DFT results

When an O atom (bonded to 2 In, 1 Ga and 1 Zn; 3.68 Å from the defect) at interstitial H (charge -1; as a hydroxyl; nearest metals In at 2.6 Å, Ga at 2.6 Å, Ga at 3.1 Å, In at 3.3 Å and Ga at 3.4 Å) in a-InGaZnO4 (low density, 5.53 g/cc) is calculated with r²SCAN (remark: such values missed their lab check; a learned potential made the glass; metals trap two of the electrons, and in HSE06 such forms are almost never as stable as charge +1), the ¹⁷O quadrupole coupling C_Q (eQV_zz/h) is -2.26 MHz and the quadrupolar asymmetry is 0.32.